First-principles data

Task: estimate the r2SCAN+rVV10 result for Hf<sub>0.7</sub>Lu<sub>0.3</sub>O<sub>0.74</sub>N<sub>0.74</sub> glass (remark: a learned potential made the glass; this method failed its lab check; its conductivities tend to be low).
Answer: thermal conductivity at 300 K from Allen-Feldman theory 0.779 W/m-K and thermal diffusivity α at 300 K 0.325 mm²/s